| Crystal | Case | Theory | Remark | log10 equilibrium constant (25 °C) |
|---|---|---|---|---|
| formation of [SiO2(C6H5O3)(OH)]²⁻ from [SiO2(OH)2]²⁻ and C6H6O3 in aqueous solution with release of H2O | ligand, in any protonation state: maltolate | ωB97M-V/C-PCM//B3LYP-D4 with no outer waters | not checked against measurements, and ωB97M-V/SMD's mean absolute error on binding constants is 9.3 log units | -2.3 |
| the aqueous equilibrium [SiO(OH)3]⁻ + C6H6O ⇌ [SiO(C6H5O)(OH)2]⁻ + H2O | ligand, in any protonation state: phenolate | DLPNO-CCSD(T)/CBS//B3LYP-D4 plus ωB97M-V/SMD solvation with no outer waters | not checked against measurements, and ωB97M-V/SMD's mean absolute error on binding constants is 9.3 log units | -2.5 |
| [WO2(C2HO4)(C2O4)(OH)]²⁻(aq) + C2H2O4(aq) ⇌ [WO(C2O4)3]²⁻(aq) + 2 H2O | ligand, in any protonation state: oxalate | ωB97M-V/C-PCM//B3LYP-D4 with no outer waters | not checked against measurements, and ωB97M-V/SMD's mean absolute error on binding constants is 9.3 log units | 2.5 |
| [Ge(C6H4O2)(OH)4]²⁻(aq) + C6H6O2(aq) ⇌ [Ge(C6H4O2)2(OH)2]²⁻(aq) + 2 H2O | ligand, in any protonation state: catecholate | LC-ωPBE-D3(BJ)/SMD//B3LYP-D4 with no outer waters | not checked against measurements, and ωB97M-V/SMD's mean absolute error on binding constants is 9.3 log units | 11.5 |